First-principles data

Q: What does r²SCAN+rVV10 give for the reaction Si-O + H2O → Si-OH + H-O of one molecule with one Si-O bond in BPSG oxide with atomic ratios B/Si = 3/14 and P/Si = 2/14 (simulation cell Si28B6P4O75) (at one 1.65 Å bond picked for a low product, with the attacked Si bonded to 4 O, and the leaving O to 1 P and 1 Si at an angle of 137° to the bond, with the molecule beside it, before it reacts) (remark: the glass is a bond-switching model)?
A: The distance from the attacked Si to the leaving O is 1.65 Å, the distance from the attacked Si to the molecule's O is 4.52 Å, the distance from the molecule's O to the transferred H is 0.97 Å and the distance from the leaving O to the transferred H is 3.21 Å.

Task: estimate the r²SCAN+rVV10 result for the reaction Si-O + H2O → Si-OH + H-O of one molecule with one Si-O bond in OSG network (SiCOH) of composition Si22C22O33H66 with as many CH3 groups as silicon atoms (at one 1.65 Å bond picked for a low transition state and for a low product, with the attacked Si bonded to 3 O and 1 C, and the leaving O to 2 Si at an angle of 128° to the bond, in the product) (remark: the glass is a bond-switching model).
Answer: distance from the attacked Si to the leaving O 3.66 Å, distance from the attacked Si to the molecule's O 1.65 Å, distance from the molecule's O to the transferred H 1.79 Å and distance from the leaving O to the transferred H 0.98 Å

Q: What does r²SCAN+rVV10 give for the reaction Si-O + HBr → Si-Br + H-O of one molecule with one Si-O bond in vitreous Si2N2O (at one 1.63 Å bond picked for a low transition state and for a low product, with the attacked Si bonded to 3 O and 1 N, and the leaving O to 2 Si at an angle of 120° to the bond, with the molecule beside it, before it reacts) (remark: a learned potential made the glass)?
A: The distance from the attacked Si to the leaving O is 1.63 Å, the distance from the attacked Si to the molecule's Br is 3.24 Å, the distance from the molecule's Br to the transferred H is 1.43 Å and the distance from the leaving O to the transferred H is 2.71 Å.

Q: What does r²SCAN+rVV10 give for the reaction Si-O + HF → Si-F + H-O of one molecule with one Si-O bond in amorphous SiOCN (hydrogen content 11 at.%, cell composition Si40O40N18C10H14) (at one 1.65 Å bond picked for a low transition state, with the attacked Si bonded to 1 O, 2 N and 1 C, and the leaving O to 2 Si at an angle of 121° to the bond, with the molecule beside it, before it reacts) (remark: the glass is a bond-switching model)?
A: The distance from the attacked Si to the leaving O is 1.65 Å, the distance from the attacked Si to the molecule's F is 3.53 Å, the distance from the molecule's F to the transferred H is 0.96 Å and the distance from the leaving O to the transferred H is 3.37 Å.

Q: What does r²SCAN+rVV10 give for the reaction Si-O + H2O → Si-OH + H-O of one molecule with one Si-O bond in borosilicate glass with four B to 15 Si (modelled as Si30B8O72) (at one 1.62 Å bond picked for a low transition state, with the attacked Si bonded to 4 O, and the leaving O to 2 Si at an angle of 149° to the bond, in the product) (remark: the glass is a bond-switching model)?
A: The distance from the attacked Si to the leaving O is 2.97 Å, the distance from the attacked Si to the molecule's O is 1.61 Å, the distance from the molecule's O to the transferred H is 3.27 Å and the distance from the leaving O to the transferred H is 0.97 Å.

Task: estimate the r²SCAN+rVV10 result for the reaction Si-O + HCl → Si-Cl + H-O of one molecule with one Si-O bond in amorphous organosilicate dielectric (SiCOH) averaging 0.33 methyl groups per silicon atom (simulated as Si30C10O55H30) (product structure from scission of a representative 1.62 Å bond in a 132° Si–O–Si bridge, target Si originally bound to 4 O, departing O to 2 Si) (remark: the glass is a bond-switching model).
Answer: distance from the attacked Si to the leaving O 3.47 Å, distance from the attacked Si to the molecule's Cl 2.04 Å, distance from the molecule's Cl to the transferred H 3.68 Å and distance from the leaving O to the transferred H 0.96 Å

Q: What does r²SCAN+rVV10 give for the reaction Si-O + HCl → Si-Cl + H-O of one molecule with one Si-O bond in Si27C18O45H54 model of porous organosilicate glass (SiCOH) with two methyls for every three silicon atoms (single typical site, bond length 1.61 Å, target Si coordination: 4 O, leaving O coordination: 2 Si, bond angle at O: 149°, molecule alongside but not yet reacted) (remark: the glass is a bond-switching model)?
A: The distance from the attacked Si to the leaving O is 1.61 Å, the distance from the attacked Si to the molecule's Cl is 5.13 Å, the distance from the molecule's Cl to the transferred H is 1.30 Å and the distance from the leaving O to the transferred H is 4.82 Å.

Q: What does r²SCAN+rVV10 give for the reaction Si-O + NH3 → Si-NH2 + H-O of one molecule with one Si-O bond in SiOₓ glass (x = 1.75, simulated as Si40O70) (once the molecule has reacted with one 1.63 Å bond between the attacked Si (bonded to 4 O) and the leaving O (bonded to 2 Si, bond angle 140°), selected for its low transition state) (remark: the glass is a bond-switching model)?
A: The distance from the attacked Si to the leaving O is 2.59 Å, the distance from the attacked Si to the molecule's N is 1.68 Å, the distance from the molecule's N to the transferred H is 3.48 Å and the distance from the leaving O to the transferred H is 0.97 Å.

Task: estimate the r²SCAN+rVV10 result for the reaction Si-O + H2 → Si-H + H-O of one molecule with one Si-O bond in organosilicate glass (SiCOH) with 25% of its bridges as Si-CH2-Si (Si32C16O48H32 model) (before reaction, with the molecule sitting by one 1.62 Å bond taken as typical, where the attacked silicon bonds to 3 O and 1 C and the departing oxygen bridges 2 Si at 138°) (remark: the glass is a bond-switching model).
Answer: distance from the attacked Si to the leaving O 1.62 Å, distance from the attacked Si to the molecule's attacking H 3.78 Å, distance from the molecule's attacking H to the transferred H 0.74 Å and distance from the leaving O to the transferred H 5.85 Å

Task: estimate the r²SCAN+rVV10 result for the reaction Si-O + H2 → Si-H + H-O of one molecule with one Si-O bond in vitreous HfSiO4 (product structure from scission of a representative 1.61 Å bond in a 136° Si–O–Si bridge, target Si originally bound to 4 O, departing O to 2 Si) (remark: a learned potential made the glass; other bonds change too; the attacked bond doesn't fully break).
Answer: distance from the attacked Si to the leaving O 2.04 Å, distance from the attacked Si to the molecule's attacking H 1.47 Å, distance from the molecule's attacking H to the transferred H 3.07 Å and distance from the leaving O to the transferred H 0.98 Å

Q: What does r²SCAN+rVV10 give for the reaction Si-O + H2 → Si-H + H-O of one molecule with one Si-O bond in amorphous SiO2 (at one 1.62 Å bond picked as typical, with the attacked Si bonded to 4 O, and the leaving O to 2 Si at an angle of 139° to the bond, in the product) (remark: a learned potential made the glass)?
A: The distance from the attacked Si to the leaving O is 3.11 Å, the distance from the attacked Si to the molecule's attacking H is 1.45 Å, the distance from the molecule's attacking H to the transferred H is 2.33 Å and the distance from the leaving O to the transferred H is 0.97 Å.

Q: What does r²SCAN+rVV10 give for the reaction Si-O + HCl → Si-Cl + H-O of one molecule with one Si-O bond in amorphous SiO2 containing one OH for every six silicon atoms (simulated as Si36O75H6) (product structure from scission of a representative 1.59 Å bond in a 172° Si–O–Si bridge, target Si originally bound to 4 O, departing O to 2 Si) (remark: the glass is a bond-switching model; the attacked bond doesn't fully break)?
A: The distance from the attacked Si to the leaving O is 1.82 Å, the distance from the attacked Si to the molecule's Cl is 2.22 Å, the distance from the molecule's Cl to the transferred H is 3.63 Å and the distance from the leaving O to the transferred H is 0.98 Å.

Q: What does r²SCAN+rVV10 give for the reaction Si-O + NH3 → Si-NH2 + H-O of one molecule with one Si-O bond in P2O5-SiO2 glass with an atomic ratio Si:P of 8:1 (model composition Si32P4O74) (single typical site, bond length 1.62 Å, target Si coordination: 4 O, leaving O coordination: 2 Si, bond angle at O: 131°, molecule alongside but not yet reacted) (remark: the glass is a bond-switching model)?
A: The distance from the attacked Si to the leaving O is 1.61 Å, the distance from the attacked Si to the molecule's N is 3.69 Å, the distance from the molecule's N to the transferred H is 1.02 Å and the distance from the leaving O to the transferred H is 2.90 Å.

Task: estimate the r²SCAN+rVV10 result for the reaction Si-O + NH3 → Si-NH2 + H-O of one molecule with one Si-O bond in H-free amorphous silicon oxycarbide with 9 at.% C (Si42C10O64 model) (before reaction, with the molecule sitting by one 1.66 Å bond taken as typical, where the attacked silicon bonds to 3 O and 1 C and the departing oxygen bridges 2 Si at 129°) (remark: the glass is a bond-switching model; other bonds change too).
Answer: distance from the attacked Si to the leaving O 1.63 Å, distance from the attacked Si to the molecule's N 4.03 Å, distance from the molecule's N to the transferred H 1.02 Å and distance from the leaving O to the transferred H 3.40 Å

Task: estimate the r²SCAN+rVV10 result for the reaction Si-O + HF → Si-F + H-O of one molecule with one Si-O bond in amorphous Hf2Si2O5N2 (at one 1.64 Å bond picked for a low transition state and for a low product, with the attacked Si bonded to 3 O and 1 N, and the leaving O to 1 Si and 2 Hf at angles of 90° and 138° to the bond, with the molecule beside it, before it reacts) (remark: a learned potential made the glass).
Answer: distance from the attacked Si to the leaving O 1.66 Å, distance from the attacked Si to the molecule's F 3.18 Å, distance from the molecule's F to the transferred H 1.00 Å and distance from the leaving O to the transferred H 1.46 Å

Q: What does r²SCAN+rVV10 give for the reaction Si-O + NH3 → Si-NH2 + H-O of one molecule with one Si-O bond in FSG (SiOF) with 7 at.% F (modeled as Si36F8O68) (single typical site, bond length 1.62 Å, target Si coordination: 4 O, leaving O coordination: 2 Si, bond angle at O: 141°, molecule alongside but not yet reacted) (remark: the glass is a bond-switching model)?
A: The distance from the attacked Si to the leaving O is 1.62 Å, the distance from the attacked Si to the molecule's N is 3.18 Å, the distance from the molecule's N to the transferred H is 1.02 Å and the distance from the leaving O to the transferred H is 3.02 Å.

Q: What does r²SCAN+rVV10 give for the reaction Si-O + NH3 → Si-NH2 + H-O of one molecule with one Si-O bond in vitreous MgSiO3 (at one 1.62 Å bond picked as typical, with the attacked Si bonded to 4 O, and the leaving O to 1 Si and 3 Mg at angles of 80°, 128° and 139° to the bond, in the product) (remark: a learned potential made the glass; other bonds change too)?
A: The distance from the attacked Si to the leaving O is 3.19 Å, the distance from the attacked Si to the molecule's N is 1.73 Å, the distance from the molecule's N to the transferred H is 2.39 Å and the distance from the leaving O to the transferred H is 0.97 Å.

Q: What does r²SCAN+rVV10 give for the reaction Si-O + H2O → Si-OH + H-O of one molecule with one Si-O bond in amorphous Al2SiO5 (at one 1.61 Å bond picked for a low product, with the attacked Si bonded to 4 O, and the leaving O to 1 Si and 1 Al at an angle of 113° to the bond, in the product) (remark: a learned potential made the glass; other bonds change too)?
A: The distance from the attacked Si to the leaving O is 3.08 Å, the distance from the attacked Si to the molecule's O is 1.60 Å, the distance from the molecule's O to the transferred H is 3.19 Å and the distance from the leaving O to the transferred H is 0.96 Å.

Q: What does r²SCAN+rVV10 give for the reaction Si-O + HF → Si-F + H-O of one molecule with one Si-O bond in amorphous Si4O5N2 (at one 1.65 Å bond picked for a low product, with the attacked Si bonded to 2 O and 2 N, and the leaving O to 2 Si at an angle of 91° to the bond, with the molecule beside it, before it reacts) (remark: a learned potential made the glass)?
A: The distance from the attacked Si to the leaving O is 1.65 Å, the distance from the attacked Si to the molecule's F is 3.59 Å, the distance from the molecule's F to the transferred H is 0.98 Å and the distance from the leaving O to the transferred H is 2.99 Å.